Relaxed structures from a DFT study of interstitial C near the interface of SiO2 on 4H-SiC(11-20)

They can include metastable forms and reference structures, such as a clean host or a free molecule. Learned potentials proposed many of the starting structures, and made any amorphous part.

A periodic cell (C81H4O57Si106, charge +2), relaxed in r2SCAN:
248
Lattice="10.6618 0 0 0 10.0772 0 0.455 0.5969 26.1351" pbc="T T T"
C 8.13 2.045 0.546
C 2.844 2.048 0.647
C 4.566 7.051 0.585
C 6.433 9.494 0.631
Si 8.152 0.146 0.746
Si 2.882 0.164 0.697
C 6.363 4.6 0.747
Si 4.554 5.148 0.66
Si 1.063 7.759 0.726
C 1.005 9.672 0.729
Si 6.355 2.688 0.766
C 0.966 4.499 0.776
Si 9.954 5.265 0.843
C 9.983 7.139 0.76
Si 6.34 7.631 0.758
Si 1.089 2.66 0.946
Si 5.472 0.153 2.199
Si 3.723 2.681 2.237
Si 9.023 2.698 2.195
C 3.7 4.572 2.225
C 1.922 7.115 2.247
Si 3.708 7.702 2.23
C 3.695 9.602 2.224
Si 0.133 0.199 2.343
C 5.483 2.046 2.267
C 9.023 4.586 2.286
Si 1.926 5.206 2.279
Si 7.248 5.209 2.316
C 7.264 7.093 2.267
Si 9.044 7.754 2.307
C 9.034 9.641 2.277
C 0.137 2.073 2.375
C 6.362 9.611 3.746
Si 2.816 0.172 3.797
Si 8.132 0.186 3.811
C 2.813 2.066 3.768
C 8.139 2.074 3.752
Si 6.363 2.679 3.816
C 1.04 4.59 3.814
C 6.354 4.567 3.808
Si 4.584 5.202 3.795
Si 9.919 5.206 3.838
C 4.592 7.098 3.761
C 9.924 7.105 3.807
Si 1.041 7.724 3.82
Si 6.364 7.729 3.809
C 1.043 9.609 3.807
Si 1.038 2.705 3.88
Si 5.473 0.171 5.325
C 5.475 2.062 5.333
Si 3.702 2.689 5.334
Si 9.027 2.693 5.335
C 3.699 4.578 5.323
C 9.027 4.579 5.344
C 1.929 7.106 5.335
C 7.254 7.104 5.326
Si 3.702 7.728 5.328
C 3.701 9.616 5.314
C 9.025 9.624 5.329
Si 0.143 0.174 5.363
C 0.141 2.068 5.371
Si 1.928 5.216 5.362
Si 7.25 5.208 5.356
Si 9.028 7.734 5.354
C 4.591 7.104 6.848
Si 2.808 0.173 6.873
Si 8.135 0.175 6.88
C 2.806 2.067 6.855
C 8.135 2.068 6.858
Si 1.031 2.694 6.91
Si 6.36 2.69 6.887
C 1.035 4.582 6.882
C 6.362 4.578 6.874
Si 4.589 5.211 6.877
Si 9.921 5.213 6.89
C 9.922 7.108 6.869
Si 1.036 7.732 6.887
Si 6.364 7.731 6.875
C 1.032 9.618 6.875
C 6.361 9.618 6.851
C 5.468 2.068 8.41
C 10.797 2.071 8.43
Si 3.693 2.692 8.407
Si 9.023 2.695 8.415
C 3.7 4.58 8.402
C 9.03 4.582 8.407
Si 1.926 5.214 8.429
Si 7.255 5.213 8.421
C 1.927 7.108 8.405
C 7.258 7.107 8.396
Si 3.702 7.73 8.399
Si 9.032 7.734 8.417
C 3.695 9.617 8.395
C 9.024 9.622 8.402
Si 5.468 10.251 8.408
Si 10.799 10.254 8.425
C 2.795 2.064 9.922
C 8.126 2.07 9.937
C 6.368 4.581 9.948
Si 9.925 5.216 9.948
C 4.598 7.103 9.913
C 9.93 7.109 9.938
Si 6.372 7.734 9.94
C 1.022 9.626 9.95
C 6.354 9.623 9.936
Si 2.798 10.249 9.945
Si 8.13 10.253 9.947
Si 1.023 2.697 9.979
Si 6.352 2.693 9.964
C 1.038 4.583 9.958
Si 4.593 5.21 9.95
Si 1.039 7.736 9.953
C 5.45 2.073 11.497
C 10.78 2.087 11.525
Si 3.676 2.688 11.46
Si 9.01 2.698 11.478
C 3.703 4.569 11.477
C 9.041 4.586 11.472
Si 1.938 5.218 11.502
Si 7.264 5.215 11.488
C 1.935 7.11 11.473
C 7.286 7.111 11.459
Si 3.709 7.72 11.45
Si 9.056 7.742 11.485
C 3.685 9.61 11.472
C 9.014 9.628 11.472
Si 5.447 10.259 11.48
Si 10.788 10.265 11.498
C 2.742 2.044 12.932
C 4.654 7.044 12.915
C 8.084 2.053 12.992
C 6.383 4.579 13.037
Si 4.602 5.168 13.027
Si 9.957 5.241 12.993
C 9.958 7.122 13.023
Si 6.388 7.747 12.974
Si 1.076 7.751 13.029
C 1.004 9.626 13.024
C 6.309 9.638 13.006
Si 2.769 10.242 13.011
Si 8.087 10.234 13.008
Si 1.026 2.734 13.077
Si 6.334 2.697 13.059
C 1.087 4.631 13.068
Si 8.975 2.742 14.429
Si 3.858 7.69 14.414
Si 3.57 2.603 14.463
C 9.041 4.618 14.493
Si 7.291 5.308 14.518
C 2.076 7.217 14.546
C 7.264 7.167 14.518
C 3.727 9.532 14.496
C 8.989 9.563 14.487
Si 10.696 10.228 14.522
C 10.719 2.043 14.579
C 5.359 2.05 14.587
C 3.726 4.509 14.608
Si 1.992 5.336 14.626
Si 9.024 7.707 14.555
Si 5.452 10.234 14.602
H 8.501 9.947 15.391
H 2.866 2.088 15.652
O 4.756 7.267 15.75
O 3.065 9.491 15.822
O 8.427 2.337 15.933
O 5.467 2.706 15.901
O 6.44 5.017 15.883
O 0.962 5.062 15.855
Si 10.014 5.307 15.944
O 9.695 6.92 15.882
O 0.562 9.488 15.878
O 6.201 9.474 15.855
O 0.33 2.436 15.984
Si 4.99 4.3 16.003
Si 6.29 7.827 15.98
Si 1.783 8.428 15.962
Si 9.661 2.78 16.915
O 9.595 4.392 17.238
O 1.651 7.629 17.349
O 4.356 4.641 17.444
O 6.924 7.499 17.444
O 9.615 1.941 18.262
Si 1.718 7.814 18.937
Si 7.132 8.168 18.907
Si 4.576 4.266 18.983
O 8.58 8.913 18.985
O 5.826 9.116 19.133
O 4.309 2.7 19.229
O 3.31 7.991 19.233
O 6.115 4.462 19.424
O 0.628 8.95 19.363
O 3.564 10.398 19.659
Si 9.272 2.096 19.819
O 1.356 6.495 19.809
Si 4.374 9.038 19.836
O 1.838 2.33 19.945
O 3.624 5.144 19.93
Si 9.825 9.241 19.983
Si 3.351 1.81 20.142
O 7.727 2.448 20.084
O 7.152 7.126 20.144
O 9.686 0.692 20.48
O 10.136 3.281 20.495
Si 6.882 3.698 20.627
Si 2.395 5.729 20.786
Si 0.963 3.11 21.052
O 7.752 4.858 21.33
O 9.699 8.402 21.372
O 4.616 8.661 21.397
O 1.581 4.528 21.484
Si 7.101 6.315 21.527
O 3.683 1.876 21.739
O 5.884 3.195 21.783
O 2.979 6.656 21.992
O 5.583 6.298 22.112
Si 4.388 7.371 22.331
O 0.98 2.184 22.38
Si 4.986 2.181 22.62
O 7.981 6.972 22.724
Si 8.911 8.28 22.742
O 5.799 0.828 22.962
O 7.958 9.509 23.183
Si 7.078 0.574 23.896
Si 0.923 2.577 23.913
O 4.434 7.904 23.874
O 7.977 1.908 23.982
O 9.957 8.036 23.985
O 4.602 2.833 24.053
O 10.147 3.289 24.12
O 2.168 3.529 24.381
O 7.746 4.459 24.408
O 1.178 0.854 24.487
Si 8.681 3.117 24.766
Si 3.642 3.522 25.125
Si 3.96 8.372 25.323
O 6.452 10.336 25.388
O 4.234 5.01 25.518
Si 7.905 5.67 25.483
Si 9.475 8.338 25.472
O 3.863 10.009 25.525
O 7.853 7.511 25.592
O 2.409 7.865 25.576
O 9.292 9.954 25.628
H 6.048 2.837 25.734
O 9.509 5.54 25.654
C 1.075 0.996 25.751
O 0.687 2.255 25.967
H 1.911 5.459 26.004

A periodic cell (C81H4O57Si106, charge -1, net moment 1 μB), relaxed in r2SCAN:
248
Lattice="10.6618 0 0 0 10.0772 0 0.455 0.5969 26.1351" pbc="T T T"
C 8.128 2.068 0.558
C 4.501 7.066 0.596
C 6.475 9.476 0.62
Si 8.192 0.163 0.718
C 2.835 2.02 0.669
Si 4.567 5.157 0.682
Si 6.34 7.589 0.661
Si 2.863 0.118 0.778
Si 1.032 2.624 0.801
Si 6.365 2.692 0.781
C 0.99 4.52 0.771
C 6.358 4.571 0.804
Si 10.021 5.37 0.846
C 10.244 7.253 0.869
C 1.18 9.342 0.901
C 0.927 7.885 1.328
Si 5.503 0.143 2.184
Si 0.189 0.155 2.234
Si 3.711 2.669 2.216
Si 9.061 2.706 2.152
C 3.696 4.574 2.245
C 1.874 7.133 2.244
C 7.275 7.088 2.225
Si 3.677 7.719 2.204
C 5.484 2.036 2.283
C 0.159 2.051 2.323
C 9.061 4.606 2.289
Si 1.914 5.212 2.251
Si 7.274 5.203 2.304
Si 9.068 7.771 2.267
C 3.755 9.604 2.288
C 9.059 9.65 2.264
C 8.158 2.085 3.747
C 6.4 9.611 3.749
Si 2.831 0.166 3.795
Si 8.167 0.193 3.778
C 2.822 2.063 3.78
Si 1.041 2.691 3.82
Si 6.377 2.679 3.796
C 1.046 4.584 3.816
C 6.368 4.57 3.821
Si 4.593 5.2 3.779
Si 9.929 5.213 3.825
C 4.587 7.094 3.751
C 9.921 7.114 3.82
Si 1.034 7.744 3.823
Si 6.377 7.726 3.758
C 1.052 9.623 3.817
Si 0.16 0.179 5.334
Si 5.494 0.168 5.299
C 5.488 2.062 5.336
Si 3.71 2.688 5.313
Si 9.039 2.697 5.308
C 3.71 4.578 5.33
Si 1.935 5.212 5.339
Si 7.26 5.21 5.34
C 7.256 7.107 5.317
Si 3.712 7.727 5.306
Si 9.034 7.74 5.333
C 3.719 9.615 5.331
C 9.041 9.631 5.331
C 0.151 2.073 5.359
C 9.036 4.583 5.353
C 1.938 7.104 5.35
Si 2.822 0.174 6.859
Si 8.15 0.18 6.857
C 2.817 2.07 6.858
C 8.146 2.073 6.859
Si 1.039 2.697 6.881
Si 6.371 2.692 6.868
C 1.044 4.586 6.884
C 6.372 4.582 6.88
Si 4.598 5.213 6.861
Si 9.929 5.217 6.874
C 4.601 7.107 6.85
C 9.929 7.113 6.874
Si 1.046 7.736 6.873
Si 6.374 7.734 6.85
C 1.044 9.625 6.879
C 6.375 9.621 6.852
C 5.478 2.073 8.411
C 10.807 2.077 8.426
Si 3.7 2.696 8.391
Si 9.032 2.7 8.398
C 3.709 4.585 8.405
C 9.04 4.588 8.41
Si 1.934 5.219 8.413
Si 7.264 5.218 8.405
C 1.936 7.114 8.412
C 7.267 7.113 8.393
Si 3.713 7.734 8.383
Si 9.043 7.74 8.401
C 3.706 9.622 8.401
C 9.034 9.629 8.402
Si 0.149 10.259 8.407
Si 5.481 10.255 8.389
C 2.805 2.072 9.923
C 8.136 2.078 9.939
Si 6.361 2.7 9.95
C 6.377 4.589 9.949
Si 4.601 5.217 9.938
Si 9.934 5.222 9.936
C 4.608 7.11 9.914
C 9.939 7.117 9.939
Si 1.049 7.743 9.943
Si 6.383 7.74 9.923
C 6.364 9.63 9.934
Si 2.809 10.255 9.932
Si 8.141 10.26 9.932
Si 1.031 2.703 9.963
C 1.047 4.591 9.958
C 1.031 9.634 9.951
Si 3.684 2.697 11.45
Si 3.72 7.729 11.44
C 5.459 2.083 11.496
C 10.788 2.096 11.524
Si 9.018 2.707 11.472
C 3.712 4.579 11.478
C 9.05 4.595 11.472
Si 1.945 5.227 11.492
Si 7.272 5.224 11.477
C 1.945 7.12 11.476
C 7.295 7.121 11.455
Si 9.067 7.751 11.473
C 3.694 9.619 11.473
C 9.023 9.638 11.471
Si 5.458 10.268 11.466
Si 10.798 10.274 11.486
C 2.75 2.056 12.931
C 4.662 7.056 12.915
C 8.094 2.065 13.001
C 6.391 4.591 13.035
Si 4.61 5.179 13.021
Si 9.964 5.25 12.987
C 9.969 7.132 13.021
Si 1.088 7.762 13.026
Si 6.397 7.758 12.962
C 1.013 9.637 13.021
C 6.318 9.65 12.998
Si 8.097 10.245 13
Si 2.778 10.253 13.002
Si 1.033 2.745 13.069
Si 6.343 2.71 13.05
C 1.095 4.642 13.067
Si 8.985 2.752 14.44
Si 3.869 7.705 14.412
Si 3.578 2.62 14.457
C 9.047 4.631 14.493
Si 7.296 5.322 14.514
C 7.275 7.182 14.507
Si 9.035 7.719 14.545
C 3.732 9.547 14.492
C 9 9.575 14.482
Si 10.708 10.24 14.515
C 5.366 2.069 14.579
C 10.73 2.057 14.58
C 3.735 4.523 14.609
Si 2.002 5.349 14.62
C 2.087 7.231 14.552
Si 5.457 10.252 14.583
H 8.514 9.956 15.388
H 2.882 2.105 15.651
O 4.775 7.295 15.746
O 0.971 5.078 15.848
O 3.075 9.505 15.821
O 6.212 9.505 15.835
O 5.479 2.719 15.896
O 6.444 5.033 15.879
Si 10.023 5.321 15.939
O 9.706 6.934 15.873
O 0.574 9.503 15.872
O 8.457 2.347 15.953
O 0.351 2.451 15.982
Si 4.994 4.312 16.017
Si 6.31 7.859 15.968
Si 1.793 8.44 15.976
Si 9.694 2.794 16.938
O 9.61 4.412 17.232
O 4.357 4.659 17.447
O 6.978 7.559 17.409
O 1.645 7.657 17.365
O 9.686 1.983 18.293
Si 7.15 8.208 18.897
Si 4.557 4.3 19.009
Si 1.733 7.867 18.965
O 8.594 8.947 19.026
O 5.84 9.159 19.088
O 4.193 2.762 19.246
O 3.327 8.076 19.194
O 6.116 4.413 19.389
O 0.624 8.985 19.374
O 3.596 10.457 19.689
Si 4.402 9.094 19.838
Si 9.331 2.14 19.864
O 3.658 5.255 19.924
O 1.398 6.563 19.853
O 7.765 2.461 20.047
O 7.128 7.089 20.042
O 1.789 2.325 20.079
Si 9.834 9.261 20.055
Si 3.313 1.847 20.228
O 9.716 0.723 20.506
O 10.155 3.336 20.542
Si 6.897 3.688 20.617
Si 2.438 5.795 20.843
Si 0.954 3.151 21.218
O 7.769 4.873 21.266
O 9.719 8.414 21.424
O 4.684 8.682 21.369
O 1.629 4.589 21.497
Si 7.087 6.317 21.458
O 3.711 1.9 21.791
O 5.899 3.185 21.755
O 5.555 6.25 21.978
O 3.026 6.75 22.026
Si 4.482 7.408 22.346
O 0.939 2.293 22.531
O 7.883 7.052 22.625
Si 5.023 2.198 22.671
Si 8.871 8.293 22.798
O 5.845 0.847 22.971
O 8.022 9.617 23.105
Si 7.154 0.638 23.903
O 4.781 7.949 23.851
O 7.972 2.015 23.962
O 9.802 7.906 24.044
O 4.677 2.878 24.078
O 10.174 3.37 24.101
Si 1.003 2.515 24.179
O 1.774 0.953 24.261
O 2.245 3.642 24.375
O 7.778 4.536 24.449
Si 8.741 3.196 24.768
O 2.534 8.374 24.922
Si 1.548 9.709 25.138
Si 3.66 3.515 25.154
Si 4.129 8.505 25.236
Si 10.273 8.745 25.345
O 6.545 10.366 25.374
Si 7.856 5.76 25.528
O 7.465 7.375 25.489
O 4.274 5.001 25.551
O 4.113 10.114 25.632
O 9.295 10.055 25.571
O 9.466 5.722 25.745
H 6.051 2.829 25.764
O 0.668 2.368 25.857
H 1.937 5.506 26.008

A periodic cell (C81H4O57Si106, charge +2), relaxed in HSE06:
248
Lattice="10.6618 0 0 0 10.0772 0 0.455 0.5969 26.1351" pbc="T T T"
C 8.15 2.08 0.529
C 2.861 2.084 0.593
C 4.593 7.077 0.616
C 6.457 9.536 0.637
Si 2.92 0.194 0.659
Si 8.178 0.169 0.741
Si 4.6 5.186 0.724
C 1.075 9.593 0.745
Si 1.063 2.64 0.78
Si 6.369 2.715 0.771
C 0.978 4.521 0.802
C 6.38 4.623 0.819
C 10 7.138 0.784
Si 1.103 7.653 0.809
Si 6.355 7.67 0.787
Si 9.959 5.268 0.884
Si 5.491 0.172 2.198
Si 3.726 2.688 2.208
Si 9.036 2.7 2.173
C 3.714 4.576 2.244
Si 3.732 7.72 2.243
C 3.712 9.623 2.205
Si 0.13 0.199 2.304
C 0.151 2.057 2.263
C 5.492 2.058 2.261
C 9.036 4.585 2.317
Si 1.938 5.181 2.3
C 1.963 7.084 2.304
C 7.284 7.109 2.283
Si 9.059 7.761 2.32
C 9.049 9.646 2.269
Si 7.271 5.222 2.355
C 2.821 2.07 3.742
C 8.152 2.079 3.736
C 6.376 9.621 3.743
Si 2.828 0.18 3.776
Si 8.145 0.193 3.805
Si 1.044 2.692 3.815
Si 6.373 2.686 3.81
C 1.046 4.576 3.82
C 6.365 4.575 3.829
Si 4.596 5.207 3.807
C 4.612 7.107 3.768
C 9.94 7.105 3.814
Si 1.054 7.725 3.834
Si 6.381 7.739 3.82
C 1.054 9.613 3.772
Si 9.934 5.203 3.852
Si 0.151 0.175 5.337
Si 5.48 0.176 5.315
C 0.149 2.066 5.326
C 5.481 2.065 5.322
Si 3.706 2.691 5.315
Si 9.036 2.694 5.32
C 3.706 4.58 5.323
C 1.94 7.104 5.34
C 7.268 7.107 5.33
Si 3.712 7.731 5.326
C 3.707 9.619 5.297
C 9.035 9.625 5.318
C 9.035 4.58 5.35
Si 1.935 5.209 5.361
Si 7.26 5.211 5.367
Si 9.04 7.735 5.355
C 2.811 2.067 6.835
C 8.142 2.068 6.844
C 4.6 7.106 6.842
C 6.368 9.62 6.84
Si 2.814 0.175 6.855
Si 8.142 0.177 6.867
Si 1.036 2.692 6.881
Si 6.366 2.691 6.876
C 1.04 4.58 6.875
C 6.368 4.579 6.875
Si 4.596 5.211 6.874
Si 9.928 5.212 6.89
C 9.932 7.107 6.866
Si 1.044 7.731 6.882
Si 6.373 7.733 6.872
C 1.039 9.62 6.853
C 5.472 2.067 8.396
C 10.802 2.07 8.405
Si 3.696 2.691 8.389
Si 9.028 2.694 8.403
C 3.704 4.579 8.393
C 9.034 4.582 8.401
Si 1.931 5.212 8.42
Si 7.261 5.213 8.416
C 1.934 7.107 8.397
C 7.266 7.107 8.388
Si 3.708 7.73 8.388
Si 9.038 7.734 8.409
C 3.699 9.618 8.378
C 9.029 9.622 8.387
Si 5.473 10.252 8.394
Si 10.804 10.254 8.405
C 2.798 2.062 9.902
C 8.13 2.069 9.926
Si 6.356 2.692 9.95
C 1.041 4.581 9.944
C 6.371 4.58 9.938
Si 4.597 5.209 9.938
Si 9.93 5.214 9.939
C 4.604 7.102 9.898
C 9.936 7.108 9.925
Si 1.043 7.735 9.94
Si 6.377 7.733 9.927
C 1.025 9.626 9.931
C 6.358 9.621 9.919
Si 2.802 10.248 9.926
Si 8.133 10.253 9.931
Si 1.025 2.694 9.961
Si 3.678 2.686 11.44
C 7.292 7.109 11.441
Si 3.713 7.719 11.431
C 5.453 2.071 11.479
C 10.781 2.085 11.509
Si 9.012 2.696 11.471
C 3.705 4.567 11.46
C 9.043 4.584 11.459
Si 1.94 5.215 11.485
Si 7.267 5.213 11.475
C 1.94 7.109 11.456
Si 9.06 7.74 11.468
C 3.688 9.608 11.452
C 9.017 9.627 11.454
Si 5.45 10.258 11.46
Si 10.79 10.264 11.479
C 2.74 2.04 12.907
C 4.659 7.041 12.891
C 8.091 2.052 12.994
Si 6.338 2.693 13.041
C 1.087 4.627 13.048
C 6.386 4.575 13.019
Si 4.606 5.164 13.007
Si 9.958 5.237 12.976
C 9.963 7.118 13.002
Si 6.391 7.746 12.951
Si 1.08 7.75 13.01
C 1.006 9.626 13.004
C 6.312 9.636 12.983
Si 2.771 10.239 12.988
Si 8.09 10.233 12.989
Si 1.024 2.73 13.064
Si 3.574 2.601 14.432
Si 8.984 2.737 14.444
Si 3.861 7.691 14.384
C 9.04 4.617 14.48
Si 7.29 5.307 14.499
C 2.082 7.215 14.521
C 7.268 7.166 14.492
Si 9.027 7.708 14.527
C 3.72 9.533 14.478
C 8.992 9.563 14.463
Si 10.7 10.227 14.504
C 10.73 2.047 14.588
C 5.361 2.051 14.563
C 3.728 4.505 14.58
Si 1.998 5.336 14.595
Si 5.448 10.232 14.573
H 8.5 9.943 15.366
H 2.877 2.09 15.627
O 4.756 7.272 15.717
O 0.967 5.071 15.821
O 3.062 9.488 15.784
O 6.202 9.472 15.821
O 5.476 2.702 15.858
O 6.428 5.02 15.857
Si 10.023 5.322 15.914
O 9.7 6.928 15.85
Si 6.288 7.828 15.946
Si 1.788 8.423 15.94
O 0.565 9.476 15.852
O 8.47 2.343 15.967
O 0.35 2.442 15.973
Si 4.988 4.289 15.979
Si 9.706 2.813 16.933
O 9.619 4.428 17.217
O 1.657 7.631 17.331
O 4.337 4.605 17.414
O 6.914 7.492 17.407
O 9.72 2.071 18.337
Si 1.688 7.79 18.924
Si 7.105 8.126 18.882
Si 4.507 4.27 18.969
O 8.553 8.854 18.989
O 5.804 9.066 19.123
O 4.007 2.785 19.275
O 3.26 8.006 19.25
O 0.585 8.906 19.346
O 6.064 4.336 19.371
O 3.633 10.411 19.615
O 1.33 6.463 19.791
Si 4.36 9.018 19.834
Si 9.302 2.099 19.886
O 3.668 5.279 19.888
Si 9.793 9.197 19.98
O 7.749 2.454 20.092
O 7.094 7.064 20.096
Si 3.279 1.741 20.225
O 1.699 2.037 20.245
O 9.64 0.643 20.459
Si 6.856 3.678 20.609
O 10.124 3.176 20.766
Si 2.394 5.721 20.76
Si 0.964 3.009 21.292
O 7.69 4.862 21.312
O 1.667 4.448 21.426
O 9.69 8.385 21.385
O 4.579 8.657 21.403
Si 7.042 6.317 21.511
O 3.714 1.766 21.788
O 5.841 3.195 21.754
O 2.927 6.656 21.987
O 5.529 6.293 22.099
Si 4.34 7.364 22.331
Si 4.991 2.191 22.644
O 7.898 7.028 22.687
Si 8.886 8.285 22.748
O 1.05 2.345 22.787
O 5.884 0.91 23.025
O 8.012 9.561 23.211
Si 7.179 0.657 23.927
O 4.398 7.883 23.88
O 8.119 1.976 23.977
O 4.534 2.885 24.031
O 9.905 7.975 23.999
Si 0.901 3.187 24.137
O 10.066 3.773 24.073
O 2.251 4.072 24.378
O 7.651 4.538 24.465
O 1.096 10.186 24.451
Si 8.692 3.258 24.76
Si 3.673 3.675 25.113
Si 3.983 8.354 25.342
O 6.523 10.436 25.413
O 4.363 5.088 25.543
Si 7.868 5.72 25.55
Si 9.464 8.31 25.49
O 3.893 9.995 25.509
O 0.817 2.464 25.617
O 7.834 7.534 25.621
O 2.445 7.829 25.64
O 9.288 9.924 25.648
C 1.192 10.32 25.575
H 6.052 2.901 25.73
O 9.463 5.596 25.724
H 1.911 5.528 26.045

A periodic cell (C81H4O57Si106, charge +1, net moment 1 μB), relaxed in HSE06:
248
Lattice="10.6618 0 0 0 10.0772 0 0.455 0.5969 26.1351" pbc="T T T"
C 8.121 2.105 0.544
C 2.844 2.079 0.597
C 6.458 9.508 0.615
Si 2.882 0.177 0.656
Si 8.148 0.21 0.746
Si 4.587 5.177 0.746
C 4.563 7.065 0.666
Si 6.357 7.613 0.694
C 1.111 9.558 0.739
Si 1.04 2.634 0.777
Si 6.345 2.718 0.788
C 0.952 4.526 0.802
C 6.35 4.591 0.846
Si 9.928 5.298 0.839
C 10.048 7.176 0.787
Si 1.165 7.652 0.898
Si 5.485 0.144 2.182
Si 3.713 2.668 2.208
Si 9.03 2.709 2.163
C 7.278 7.097 2.248
C 3.705 9.611 2.214
Si 0.138 0.166 2.261
C 0.14 2.04 2.264
C 5.477 2.031 2.271
C 3.696 4.553 2.26
C 9.035 4.597 2.306
Si 1.925 5.159 2.309
Si 7.258 5.211 2.341
Si 3.74 7.708 2.263
Si 9.041 7.761 2.286
C 9.038 9.645 2.253
C 1.988 7.049 2.371
C 2.808 2.054 3.749
C 8.146 2.075 3.735
C 6.375 9.607 3.739
Si 2.822 0.164 3.77
Si 8.143 0.187 3.789
Si 1.03 2.673 3.81
Si 6.363 2.674 3.803
C 1.031 4.558 3.829
C 6.36 4.563 3.833
Si 4.591 5.193 3.806
Si 9.924 5.2 3.838
C 4.621 7.093 3.784
C 9.93 7.103 3.801
Si 1.047 7.714 3.847
Si 6.388 7.724 3.792
C 1.046 9.601 3.77
Si 0.146 0.163 5.326
Si 5.477 0.162 5.303
C 0.141 2.053 5.33
C 5.475 2.053 5.325
Si 3.698 2.678 5.31
Si 9.029 2.686 5.311
C 3.699 4.567 5.329
C 9.03 4.572 5.348
C 7.266 7.096 5.323
Si 3.712 7.718 5.325
Si 9.035 7.726 5.341
C 3.703 9.606 5.301
C 9.029 9.616 5.313
Si 1.927 5.195 5.358
Si 7.254 5.2 5.359
C 1.936 7.091 5.355
Si 2.81 0.163 6.85
C 2.805 2.056 6.838
C 8.136 2.06 6.844
C 4.597 7.094 6.848
C 6.363 9.609 6.838
Si 8.138 0.167 6.857
Si 1.029 2.68 6.875
Si 6.36 2.68 6.869
C 1.034 4.568 6.879
C 6.364 4.569 6.877
Si 4.591 5.2 6.87
Si 9.922 5.203 6.88
C 9.927 7.099 6.863
Si 1.04 7.721 6.883
Si 6.37 7.721 6.86
C 1.034 9.61 6.853
C 5.467 2.057 8.397
C 10.796 2.06 8.407
Si 3.691 2.68 8.385
Si 9.022 2.685 8.396
C 3.699 4.569 8.396
C 9.03 4.572 8.399
Si 1.926 5.202 8.416
Si 7.256 5.203 8.41
C 1.931 7.097 8.403
C 7.262 7.098 8.386
Si 3.705 7.72 8.385
Si 9.035 7.724 8.4
C 3.695 9.608 8.38
C 9.025 9.613 8.385
Si 5.469 10.241 8.386
Si 10.8 10.244 8.399
C 2.794 2.053 9.903
C 8.126 2.06 9.925
Si 6.351 2.683 9.945
C 1.037 4.572 9.946
C 6.368 4.571 9.938
Si 4.593 5.2 9.934
Si 9.926 5.205 9.932
C 4.601 7.093 9.901
C 9.932 7.099 9.924
Si 1.04 7.726 9.938
Si 6.375 7.723 9.921
C 1.021 9.617 9.931
C 6.354 9.613 9.918
Si 2.798 10.239 9.922
Si 8.13 10.243 9.924
Si 1.021 2.685 9.957
Si 3.674 2.677 11.437
C 7.289 7.101 11.441
Si 3.711 7.71 11.43
C 5.449 2.063 11.479
C 10.777 2.077 11.51
Si 9.008 2.688 11.465
C 3.702 4.559 11.461
C 9.04 4.575 11.457
Si 1.937 5.207 11.482
Si 7.264 5.204 11.47
C 1.937 7.1 11.459
Si 9.058 7.732 11.463
C 3.684 9.6 11.453
C 9.014 9.618 11.452
Si 5.448 10.249 11.456
Si 10.788 10.256 11.475
C 2.737 2.032 12.908
C 4.657 7.033 12.894
C 8.088 2.045 12.991
Si 6.334 2.685 13.037
C 1.085 4.62 13.048
C 6.383 4.568 13.018
Si 4.603 5.157 13.005
Si 9.956 5.229 12.971
C 9.961 7.111 13
Si 1.079 7.742 13.01
Si 6.389 7.738 12.951
C 1.004 9.618 13.003
C 6.309 9.628 12.982
Si 2.769 10.231 12.986
Si 8.087 10.225 12.984
Si 1.021 2.722 13.062
Si 3.572 2.595 14.431
Si 8.981 2.731 14.437
Si 3.862 7.684 14.389
C 9.039 4.611 14.475
Si 7.288 5.301 14.496
C 2.081 7.208 14.526
C 7.266 7.16 14.494
Si 9.025 7.7 14.524
C 3.718 9.525 14.479
C 8.991 9.556 14.461
Si 10.698 10.22 14.502
C 5.359 2.044 14.562
C 10.725 2.039 14.586
C 3.727 4.498 14.581
Si 1.997 5.328 14.595
Si 5.447 10.224 14.571
H 8.498 9.935 15.364
H 2.877 2.084 15.628
O 4.759 7.268 15.723
O 0.965 5.063 15.82
O 9.701 6.921 15.846
O 3.061 9.483 15.785
O 6.202 9.469 15.821
O 5.475 2.694 15.857
O 6.429 5.011 15.854
Si 10.021 5.315 15.909
Si 1.787 8.417 15.947
O 0.564 9.47 15.851
O 8.46 2.34 15.958
O 0.34 2.436 15.972
Si 4.988 4.281 15.979
Si 6.292 7.825 15.955
Si 9.693 2.808 16.929
O 9.611 4.424 17.211
O 1.656 7.634 17.342
O 4.343 4.603 17.412
O 6.924 7.497 17.415
O 9.694 2.067 18.33
Si 1.689 7.819 18.937
Si 7.122 8.127 18.899
Si 4.513 4.301 18.976
O 8.561 8.876 18.991
O 5.817 9.055 19.139
O 3.95 2.848 19.309
O 3.254 8.071 19.25
O 0.58 8.932 19.341
O 6.073 4.333 19.364
O 3.709 10.464 19.628
O 1.349 6.496 19.814
Si 9.3 2.123 19.887
O 3.707 5.362 19.863
Si 4.376 9.043 19.858
Si 9.794 9.223 19.995
O 7.749 2.471 20.108
O 7.134 7.068 20.112
Si 3.276 1.764 20.257
O 1.685 1.999 20.269
O 9.645 0.673 20.463
Si 6.852 3.694 20.624
O 10.14 3.219 20.722
Si 2.427 5.74 20.762
Si 0.965 3.017 21.289
O 7.697 4.87 21.323
O 1.721 4.435 21.376
O 9.7 8.421 21.395
O 4.576 8.669 21.421
Si 7.093 6.341 21.544
O 5.814 3.22 21.747
O 3.701 1.793 21.817
O 2.961 6.649 22.002
O 5.58 6.34 22.128
Si 4.362 7.378 22.365
Si 4.989 2.213 22.665
O 7.99 7.031 22.696
O 0.998 2.378 22.785
Si 8.915 8.332 22.782
O 5.891 0.933 23.016
O 8.014 9.6 23.184
Si 7.186 0.685 23.93
O 4.386 7.883 23.907
O 8.098 2.025 23.966
O 4.539 2.909 24.044
O 10.012 8.112 23.981
O 10.041 3.806 24.086
Si 0.865 3.187 24.163
O 2.236 4.053 24.376
O 1.46 10.284 24.409
O 7.602 4.561 24.475
Si 8.656 3.307 24.774
Si 3.655 3.675 25.13
Si 3.99 8.338 25.386
Si 10.123 8.752 25.425
O 6.524 10.465 25.405
Si 7.785 5.781 25.547
O 7.509 7.418 25.514
C 1.113 10.023 25.507
O 3.928 9.976 25.537
O 0.771 2.478 25.633
O 4.335 5.092 25.561
O 9.281 10.114 25.581
O 9.392 5.635 25.729
O 2.459 7.793 25.696
H 6.031 2.886 25.752
H 1.913 5.524 26.057
